## orthorhombic Ta₆V₃Ni₃C₂ in Imm2, #44
r²SCAN results
volume: 13 Å³ per atom

## triclinic C₁₄H₃₂Br₆P₂Se in P-1, #2
r2SCAN+rVV10 results
volume: 11 Å³ per atom

## rhombohedral SrMnF₆ in R-3m, #166
r2SCAN+U results
volume: 12 Å³ per atom

## rhombohedral NaRuF₆ in R-3, #148
r²SCAN results
volume: 15 Å³ per atom

## orthorhombic TaFe₂B₄ in Immm, #71
r²SCAN results
volume: 9 Å³ per atom

## trigonal beryllium perrhenate in P-3m1, #164
r2SCAN+rVV10 results
volume: 14 Å³ per atom

## orthorhombic ZrMoGe in Pnma, #62
r²SCAN results
volume: 17 Å³ per atom

## orthorhombic lanthanum pentaphosphate
r²SCAN results
volume: 13 Å³ per atom

## orthorhombic Ag₂MnSiSe₄ in Pmn2₁, #31
r2SCAN+rVV10 results
volume: 24 Å³ per atom

## LiFeF5 in C2/c
r2SCAN+U results
volume: 12 Å³ per atom

## monoclinic Na₂HfSi₄O₁₁ in C2/c, #15
r²SCAN results
volume: 13 Å³ per atom

## Ca3MgTe4 in P4/mmm
r2SCAN+rVV10 results
volume: 31 Å³ per atom

## CaAsI in P21/m
r2SCAN+rVV10 results
volume: 29 Å³ per atom

## rhombohedral K₂NpIr₃O₁₂ in R-3m, #166
r²SCAN results
volume: 15 Å³ per atom

## tetragonal Zr₄GaGe in I422, #97
r²SCAN results
volume: 20 Å³ per atom

## rhombohedral Ti₆Co₇ in R-3m, #166
r²SCAN results
volume: 13 Å³ per atom

## tetragonal In₄Sb₃Se in I-42m, #121
r2SCAN+rVV10 results
volume: 34 Å³ per atom

## Sc2Ni3Si5 in Ibam
r²SCAN results
volume: 14 Å³ per atom

## cubic TiIrCuAl in F-43m, #216
r²SCAN results
volume: 14 Å³ per atom

## tetragonal LuBiO₄ in I4₁/a, #88
r²SCAN results
volume: 13 Å³ per atom

## LiPdCrO4 in Imma
r2SCAN+U results
volume: 11 Å³ per atom

## Mn2Cr(PO4)3 in C2/c
r2SCAN+U results
volume: 12 Å³ per atom

## tetragonal K₄NaCuO₂S in P4/mmm, #123
r2SCAN+rVV10 results
volume: 25 Å³ per atom

## CaMgAu2Al2 in P-3m1
r²SCAN results
volume: 20 Å³ per atom